r2SCAN+rVV10 run on Pb6Te3SeS2 (space group Pmmm, no. 47) (remark: doubtful: the cell and its end members may not have kept one structure) finished: energy of mixing from Pb2TeSe and Pb2TeS in the Pmmm structure = 7.39 meV/atom